Computed values

V2WC2 (Pbcn) by a learned potential, on a structure that the potential relaxed and DFT didn't => V_MLIP (MLIP-relaxed geometry, not DFT-relaxed) 10.63 A^3/atom, MLIP formation energy (MLIP-relaxed structure, no DFT relaxation) -0.394 eV per atom, MLP-predicted formation energy with respect to competing phases for a structure relaxed by the MLP only, without DFT 56 meV/atom
LaMnCoSiC (C2/m) by a learned potential, on a structure that the potential relaxed and DFT didn't => V_MLIP (MLIP-relaxed geometry, not DFT-relaxed) 14.76 A^3/atom, MLIP formation energy (MLIP-relaxed structure, no DFT relaxation) -0.407 eV per atom, MLP-predicted formation energy with respect to competing phases for a structure relaxed by the MLP only, without DFT 55 meV/atom
Al₂SnTe₄ (Pc) by a learned potential, on a structure that the potential relaxed and DFT didn't => V_MLIP (MLIP-relaxed geometry, not DFT-relaxed) 33.76 A^3/atom, MLIP formation energy (MLIP-relaxed structure, no DFT relaxation) -0.417 eV per atom, MLP-predicted formation energy with respect to competing phases for a structure relaxed by the MLP only, without DFT 77 meV/atom
K₂CoO₃ (Cmcm) by a learned potential, on a structure that the potential relaxed and DFT didn't => V_MLIP (MLIP-relaxed geometry, not DFT-relaxed) 19.57 A^3/atom, MLIP formation energy (MLIP-relaxed structure, no DFT relaxation) -1.225 eV per atom, MLP-predicted formation energy with respect to competing phases for a structure relaxed by the MLP only, without DFT 217 meV/atom
CsLa₂F₇ (I4/mmm) by a learned potential, on a structure that the potential relaxed and DFT didn't => V_MLIP (MLIP-relaxed geometry, not DFT-relaxed) 16.74 A^3/atom, MLIP formation energy (MLIP-relaxed structure, no DFT relaxation) -4.047 eV per atom, MLP-predicted formation energy with respect to competing phases for a structure relaxed by the MLP only, without DFT 141 meV/atom
Rb₃AlC₈Cl₆ (P1) by a learned potential, on a structure that the potential relaxed and DFT didn't => V_MLIP (MLIP-relaxed geometry, not DFT-relaxed) 21.82 A^3/atom, MLIP formation energy (MLIP-relaxed structure, no DFT relaxation) -1.176 eV per atom, MLP-predicted formation energy with respect to competing phases for a structure relaxed by the MLP only, without DFT 24 meV/atom
LiCuAuSi (F-43m) by a learned potential, on a structure that the potential relaxed and DFT didn't => V_MLIP (MLIP-relaxed geometry, not DFT-relaxed) 13.17 A^3/atom, MLIP formation energy (MLIP-relaxed structure, no DFT relaxation) -0.218 eV per atom, MLP-predicted formation energy with respect to competing phases for a structure relaxed by the MLP only, without DFT 41 meV/atom
CaCoTc₂O₆ (R3) by a learned potential, on a structure that the potential relaxed and DFT didn't => V_MLIP (MLIP-relaxed geometry, not DFT-relaxed) 11.15 A^3/atom, MLIP formation energy (MLIP-relaxed structure, no DFT relaxation) -1.796 eV per atom, MLP-predicted formation energy with respect to competing phases for a structure relaxed by the MLP only, without DFT 81 meV/atom